## HCOOH* → HCO* + OH* on the Rh(111) surface with 1.9 (Cp) nm⁻² preadsorbed, in-plane cell area 1.57 nm²
rev-vdW-DF2 results
remark: this method missed its lab check on clean surfaces' barriers; any barrier to entering the layer is left out
TS energy vs. gas-phase reactant: -0.35 eV